DFT results

When a dangling-bond center Ga2Al≡As• near the interface between Al2O3 and an As-terminated GaAs(001) substrate (1.0 Å into the GaAs from interface 2, the lower As-terminated (001) face of GaAs against Al2O3, total charge 0, reaction: As-H → bare As + H in a nearby bond) is calculated with HSE06 + transition-state theory with a kT/h prefactor (remark: one path at one site in one model; the bonds that change differ from those named; not checked against measurements), the log10 of the ZPE-corrected forward rate constant in s⁻¹ at 125 °C is -7.3 and the log10 of the ZPE-corrected forward rate constant in s⁻¹ at 400 °C is 1.2. We ran r2SCAN + transition-state theory with a kT/h prefactor on a regular In-O bond near the interface of amorphous Al2O3 on cubic bixbyite (Ia3̄) In2O3(001) (0.3 Å into the amorphous Al2O3 from interface 1, total charge 0, reaction: In-O + H2 → In-H + H-O) (remark: one path at one site in one model; the bonds that change differ from those named; not checked against measurements) and found that its log10 of the ZPE-corrected forward rate constant in s⁻¹ at 125 °C is 10.7 and its log10 of the ZPE-corrected forward rate constant in s⁻¹ at 400 °C is 11.8. We ran RPBE + transition-state theory with a kT/h prefactor on a dangling-bond center P2O≡In• near the interface between Al2O3 and an In-terminated InP(001) substrate (0.4 Å into the InP from interface 2, the lower cation-terminated (001) face of InP against Al2O3, total charge 0, reaction: In-H → bare In + H in a nearby bond) (remark: one path at one site in one model; the bonds that change differ from those named; not checked against measurements) and found that its log10 of the ZPE-corrected forward rate constant in s⁻¹ at 125 °C is -1.2 and its log10 of the ZPE-corrected forward rate constant in s⁻¹ at 400 °C is 4.8. We ran r2SCAN + transition-state theory with a kT/h prefactor on O-vacancy defect near the interface between Al2O3 and GaN(0001) (1.1 Å into the amorphous Al2O3 from interface 2, the N face, (000-1), of GaN against Al2O3, total charge +1, reaction: H in the O vacancy → the vacancy + H on a nearby anion) (remark: one path at one site in one model; not checked against measurements) and found that its log10 of the ZPE-corrected forward rate constant in s⁻¹ at 125 °C is -13.8, its log10 of the ZPE-corrected forward rate constant in s⁻¹ at 400 °C is -2.7, its log10 of the ZPE-corrected reverse rate constant in s⁻¹ at 125 °C is 6.4 and its log10 of the ZPE-corrected reverse rate constant in s⁻¹ at 400 °C is 9.3. We ran HISS + transition-state theory with a kT/h prefactor on V_O near the SiO2/Si0.75Ge0.25(001) interface, Si0.75Ge0.25 strained to Si (5.7 Å into the amorphous SiO2 from interface 1, total charge 0, reaction: Si-Si + H2 → Si-H + H-Si) (remark: one path at one site in one model; not checked against measurements) and found that its log10 of the ZPE-corrected forward rate constant in s⁻¹ at 125 °C is -9.5, its log10 of the ZPE-corrected forward rate constant in s⁻¹ at 400 °C is -0.1, its log10 of the ZPE-corrected reverse rate constant in s⁻¹ at 125 °C is -36.3 and its log10 of the ZPE-corrected reverse rate constant in s⁻¹ at 400 °C is -16.0. We ran HSE06 + transition-state theory with a kT/h prefactor on a regular O atom near the interface of amorphous HfO2 on amorphous In2O3 (3.0 Å into the amorphous HfO2 from interface 2, total charge +1, reaction: O-H → H on another O, sought towards the channel's middle) (remark: one path at one site in one model; not checked against measurements) and found that its log10 of the ZPE-corrected forward rate constant in s⁻¹ at 125 °C is 8.6, its log10 of the ZPE-corrected forward rate constant in s⁻¹ at 400 °C is 10.6, its log10 of the ZPE-corrected reverse rate constant in s⁻¹ at 125 °C is 10.2 and its log10 of the ZPE-corrected reverse rate constant in s⁻¹ at 400 °C is 11.6. We ran RPBE + transition-state theory with a kT/h prefactor on near-interface Si dangling bond (back bonds: 2 Si, 1 O) in Al2O3 on Si(001) (0.6 Å into the Si from interface 2, the lower (001) face of Si against Al2O3, total charge 0, reaction: Si• + H2 → Si-H + H) (remark: one path at one site in one model; the released atom ends up bonded, not free; the same calculation in HSE06 missed its lab check) and found that its log10 of the ZPE-corrected forward rate constant in s⁻¹ at 125 °C is 4.9 and its log10 of the ZPE-corrected forward rate constant in s⁻¹ at 400 °C is 8.4. When a regular near-interface Si–Si bond in SiO2/Si(001) model 2 (1.9 Å into the Si from interface 1, total charge 0, reaction: Si-Si + H2 → Si-H + H-Si) is calculated with RPBE + transition-state theory with a kT/h prefactor (remark: one path at one site in one model; not checked against measurements), the log10 of the ZPE-corrected forward rate constant in s⁻¹ at 125 °C is -9.7, the log10 of the ZPE-corrected forward rate constant in s⁻¹ at 400 °C is -0.2, the log10 of the ZPE-corrected reverse rate constant in s⁻¹ at 125 °C is -7.0 and the log10 of the ZPE-corrected reverse rate constant in s⁻¹ at 400 °C is 1.4. We ran HSE06 + transition-state theory with a kT/h prefactor on vacant O site near the junction of HfO2 with the (001) surface of Ge (0.4 Å into the amorphous HfO2 from interface 1, the upper (001) face of Ge against HfO2, total charge +1, reaction: H in the O vacancy → the vacancy + H on a nearby anion) (remark: one path at one site in one model; may include a change elsewhere in the stack; not checked against measurements) and found that its log10 of the ZPE-corrected forward rate constant in s⁻¹ at 125 °C is 4.5, its log10 of the ZPE-corrected forward rate constant in s⁻¹ at 400 °C is 8.2, its log10 of the ZPE-corrected reverse rate constant in s⁻¹ at 125 °C is -11.4 and its log10 of the ZPE-corrected reverse rate constant in s⁻¹ at 400 °C is -1.3. When an O vacancy near the interface of amorphous HfO2 on amorphous InGaZn4O7 (0.1 Å into the amorphous InGaZn4O7 from interface 2, total charge +2, reaction: H in the O vacancy + H on a nearby anion → the vacancy + H2) is calculated with HISS + transition-state theory with a kT/h prefactor (remark: one path at one site in one model; not checked against measurements), the log10 of the ZPE-corrected forward rate constant in s⁻¹ at 125 °C is -0.3 and the log10 of the ZPE-corrected forward rate constant in s⁻¹ at 400 °C is 5.3. We ran HISS + transition-state theory with a kT/h prefactor on non-defect O atom near the interface of a-InGa3Zn2O8 with an a-HfO2 overlayer (4.1 Å into the amorphous InGa3Zn2O8 from interface 1, total charge +1, reaction: O-H → H on another O, sought towards the channel's middle) (remark: one path at one site in one model; not checked against measurements) and found that its log10 of the ZPE-corrected forward rate constant in s⁻¹ at 125 °C is 10.4 and its log10 of the ZPE-corrected forward rate constant in s⁻¹ at 400 °C is 11.6. When an O vacancy near the interface of HfO2/SiO2 on the (110) surface of Si (0.5 Å into the amorphous SiO2 from interface 1, the upper (110) face of Si against SiO2, total charge 0, reaction: Si-Si + H2 → Si-H + H-Si) is calculated with r2SCAN+rVV10 + transition-state theory with a kT/h prefactor (remark: one path at one site in one model; not checked against measurements), the log10 of the ZPE-corrected forward rate constant in s⁻¹ at 125 °C is -1.2, the log10 of the ZPE-corrected forward rate constant in s⁻¹ at 400 °C is 4.8, the log10 of the ZPE-corrected reverse rate constant in s⁻¹ at 125 °C is -9.7 and the log10 of the ZPE-corrected reverse rate constant in s⁻¹ at 400 °C is -0.2. When a twofold-coordinated N with a dangling bond (bonded to two Si) near the Si3N4/Si(001) interface (3.3 Å into the amorphous Si3N4 from interface 1, total charge 0, reaction: N-H + H′2 → N-H′ + HH′) is calculated with HISS + transition-state theory with a kT/h prefactor (remark: one path at one site in one model; not checked against measurements), the log10 of the ZPE-corrected forward rate constant in s⁻¹ at 125 °C is -26.3, the log10 of the ZPE-corrected forward rate constant in s⁻¹ at 400 °C is -10.0, the log10 of the ZPE-corrected reverse rate constant in s⁻¹ at 125 °C is -30.0 and the log10 of the ZPE-corrected reverse rate constant in s⁻¹ at 400 °C is -12.2. When a regular Si-O bond near the interface of amorphous SiO2 on amorphous InGaZnO4 (model 2) (2.1 Å into the amorphous SiO2 from interface 1, total charge 0, reaction: Si-O + H2O → Si-OH + H-O) is calculated with HISS + transition-state theory with a kT/h prefactor (remark: one path at one site in one model; may include a change elsewhere in the stack; not checked against measurements), the log10 of the ZPE-corrected forward rate constant in s⁻¹ at 125 °C is -8.1, the log10 of the ZPE-corrected forward rate constant in s⁻¹ at 400 °C is 0.7, the log10 of the ZPE-corrected reverse rate constant in s⁻¹ at 125 °C is -0.6 and the log10 of the ZPE-corrected reverse rate constant in s⁻¹ at 400 °C is 5.2. When a Ga dangling bond backed by two As atoms and one O atom near the Al2O3 interface with the cation-terminated (001) face of In0.5Ga0.5As (0.5 Å into the In0.5Ga0.5As from interface 2, the lower cation-terminated (001) face of In0.5Ga0.5As against Al2O3, total charge 0, reaction: Ga-H + H′2 → Ga-H′ + HH′) is calculated with r2SCAN+rVV10 + transition-state theory with a kT/h prefactor (remark: one path at one site in one model; the reactants have a lower arrangement; not checked against measurements), the log10 of the ZPE-corrected forward rate constant in s⁻¹ at 125 °C is 9.8 and the log10 of the ZPE-corrected forward rate constant in s⁻¹ at 400 °C is 11.3. We ran RPBE + transition-state theory with a kT/h prefactor on a silicon dangling bond back-bonded to one oxygen and two germanium atoms near the interface of HfO2/SiO2 on Si0.75Ge0.25(001) biaxially strained to match silicon (0.4 Å into the Si0.75Ge0.25 from interface 4, the lower (001) face of Si0.75Ge0.25 against SiO2, total charge 0, reaction: Si-F + H2O → Si-OH + HF) (remark: one path at one site in one model; not checked against measurements) and found that its log10 of the ZPE-corrected forward rate constant in s⁻¹ at 125 °C is -15.7, its log10 of the ZPE-corrected forward rate constant in s⁻¹ at 400 °C is -3.8, its log10 of the ZPE-corrected reverse rate constant in s⁻¹ at 125 °C is 8.6 and its log10 of the ZPE-corrected reverse rate constant in s⁻¹ at 400 °C is 10.6.